Computed values

r²SCAN run on a-InGaZnO4 (low density, 4.75 g/cc), O atom (bonded to 2 In, 1 Ga and 1 Zn; 3.32 Å from the defect) at interstitial H (charge -1; as a hydroxyl; nearest metals Zn at 2.6 Å, In at 2.7 Å, Ga at 2.7 Å, Zn at 2.8 Å and Ga at 2.9 Å) (remark: not checked against measurements; a learned potential made the glass; metals trap two of the electrons, and in HSE06 such forms are almost never as stable as charge +1; includes a lasting rearrangement of the glass; without the cell's charged background, about 0.2 eV higher per unit of positive charge; with the core hole its sign may differ) finished: initial-state O 1s binding-energy shift (relative to its element's mean in the defect-free film) = 0.40 eV, initial-state O 1s binding-energy shift (relative to the same atom without the defect) = -0.54 eV